Computed values

| Compound | Space group | System | Theory | Result | measured |
|---|---|---|---|---|---|
| IrNi3Rh | P-1, no. 2 | 193Ir Mössbauer spectrum | r2SCAN meta-GGA | isomer shift at Ir nuclei with respect to a metallic Ir absorber 0.82 mm/s | - |
| CeGeOZn | P4/nmm, no. 129 | - | r2SCAN meta-GGA | ħω_p 1.19 eV; Fermi-surface rms average of v_F 1.64 ×10⁵ m/s; ρ_0λ product 101 ×10⁻¹⁶ Ω m²; lowest plasma frequency ω_p 0.38 eV; maximum Drude plasma frequency 1.44 eV; ρ × λ (best axis) 72.6 ×10⁻¹⁶ Ω m² | - |
| 2H-niobium diselenide | - | - | r²SCAN+rVV10 | incompressibility 45 GPa | bulk modulus 41 GPa |
| CaCu3Ge4O12 | Im-3, no. 204 | - | r2SCAN meta-GGA | mean Bader effective charge Q_B of Ca 1.60 e; mean Bader effective charge Q_B of Cu 1.22 e; mean Bader effective charge Q_B of Ge 2.56 e; mean Bader effective charge Q_B of O -1.29 e | - |
| NiCr2S4 | Fd-3m | - | r2SCAN meta-GGA | real dielectric function ε_1(633 nm) 9.0; imaginary part of the dielectric function at 633 nm 5.5 | - |
| Br8Cd2RbSc | C2/m, no. 12 | - | r²SCAN+rVV10 | Cd–Br nearest-neighbor distance 2.51 Å; Sc–Br nearest-neighbor distance 2.64 Å; Rb–Br nearest-neighbor distance 3.48 Å | - |
| Ag2SiAs2 | I-42d | - | r2SCAN meta-GGA | elastic modulus c11 133 GPa; elastic modulus c12 36.3 GPa; elastic modulus c13 61.0 GPa; elastic modulus c33 118 GPa; elastic modulus c44 25.4 GPa; elastic modulus c66 18.7 GPa | - |
| Co3MnTe4 | P-43m, no. 215 | - | r2SCAN meta-GGA | calculated band gap in the presence of spin-orbit coupling 0.00 eV | - |
| Br3LiMg | C2/m, no. 12 | - | r²SCAN+rVV10 | effective hole mass 6° away from the [101] direction 1.1 mₑ; effective hole mass 6° away from the [10−1] direction 1.8 mₑ; effective hole mass parallel to b 4.0 mₑ | - |
| Pd15Sn4Zr | P4/mmm, no. 123 | - | r2SCAN meta-GGA | partial DOS of Zr 4d states at E_F per eV and Zr atom 0.32; partial DOS of Pd 4d states at E_F per eV and Pd atom 0.10; partial DOS of Sn 5s states at E_F per eV and Sn atom 0.039; partial DOS of Sn 5p states at E_F per eV and Sn atom 0.25 | - |
| Al3Mg2Pd | P63/mmc, no. 194 | - | r2SCAN meta-GGA | bulk resistivity times mean free path along the axis where the product is largest 17.1 ×10⁻¹⁶ Ω m² | - |
| cubic perovskite BRh3Sc | - | - | r2SCAN meta-GGA | incompressibility 214 GPa | - |
| AlAu4Ba2Ge3 | P-4m2, no. 115 | - | r2SCAN meta-GGA | Au–Al nearest-neighbor distance 2.64 Å; Au–Ge nearest-neighbor distance 2.64 Å; Ba–Ge nearest-neighbor distance 3.47 Å | - |
| Ru5Sc3Si2 | P4/mbm, no. 127 | - | r2SCAN meta-GGA | Ru–Si nearest-neighbor distance 2.33 Å; Sc–Ru nearest-neighbor distance 2.70 Å; Sc–Si nearest-neighbor distance 2.76 Å | - |
| SSb3Ti5 | P63/mcm, no. 193 | - | r2SCAN meta-GGA | Ti 3d PDOS per atom integrated over occupied states 3.1; normalized first moment of the occupied Ti 3d projected density of states about E_F -2.01 eV; Sb 5s PDOS per atom integrated over occupied states 1.5; normalized first moment of the occupied Sb 5s projected density of states about E_F -10.67 eV; Sb 5p PDOS per atom integrated over occupied states 3.7; normalized first moment of the occupied Sb 5p projected density of states about E_F -4.07 eV | - |
| B2GaIr5Y2 | P4/mbm, no. 127 | - | r2SCAN meta-GGA | imaginary part of the interband dielectric function at 3 eV 14; imaginary part of the interband dielectric function at 5 eV 11 | - |
| Co2Ga5Ti4 | P2/m, no. 10 | - | r2SCAN meta-GGA | Ti 3d PDOS per atom integrated over occupied states 2.9; normalized first moment of the occupied Ti 3d projected density of states about E_F -1.96 eV; Co 3d PDOS per atom integrated over occupied states 7.8; normalized first moment of the occupied Co 3d projected density of states about E_F -2.34 eV; Ga 4s PDOS per atom integrated over occupied states 1.1; normalized first moment of the occupied Ga 4s projected density of states about E_F -6.71 eV | - |
| La3Sn12Y | P4/mmm, no. 123 | - | r2SCAN meta-GGA | average Bader volume per La atom 22.9 Å^3; average Bader volume per Y atom 17.3 Å^3; average Bader volume per Sn atom 29.1 Å^3 | - |
| Ni13O42Sr18 | P1, no. 1 | - | r²SCAN+U | atomic volume 12.7 Å3/atom | - |
| F9HgPa2 | P6/mmm, no. 191 | - | r2SCAN meta-GGA | Hg 5d PDOS per atom integrated over occupied states 10; mercury 5d band centre (filled states only, valence band top at zero) -4.53 eV; Pa 6d PDOS per atom integrated over occupied states 1.2; protactinium 6d band centre (filled states only, valence band top at zero) -7.08 eV; Pa 5f PDOS per atom integrated over occupied states 1.4; protactinium 5f band centre (filled states only, valence band top at zero) -4.07 eV | - |
| Br2Cl6K2Mn3 | R-3m, no. 166 | - | r²SCAN+U+rVV10 | net spin moment 0.00 μB per atom | - |
| B2CoFe5Sc2 | P4/mbm, no. 127 | - | r2SCAN meta-GGA | μ_0M 1.08 T; Fermi-level spin polarization -43 % | - |
| Sr2Zn4In3Ga | P-4m2 | - | r2SCAN meta-GGA | CIELAB lightness L* 80; CIELAB a* (+ red, − green) 1; CIELAB yellow-blue coordinate b* 2; CIELAB chroma C* 3 | - |
| ThPtSn | F-43m | 119Sn Mössbauer spectrum | r2SCAN meta-GGA | Sn Mössbauer shift δ (w.r.t. CaSnO3 or SnO2) 1.82 mm/s; QS(Sn) 0.00 mm/s | - |